Calculated properties

According to PBEsol, Ag8SF6 (R-3) has a bulk modulus B of 75 GPa.